Sr₂Mg₂SiGe (space group P2₁/m, No. 11); PET-OMAD-S (machine-learned potential); atomic volume: 25.3 Å³/atom
KTlO (space group C2/m, No. 12), uniaxial strain ∥ [100]: +1.6%; GLLB-SC; calculated direct gap E_g,dir: 3.425 eV
LiScZr2O6 (space group R3); vdW-DF; atomic volume: 12.5 Å³/atom
Ti₂Co₂Al (space group Immm, No. 71); DFT-r2SCAN; atomic volume: 13.6 Å³/atom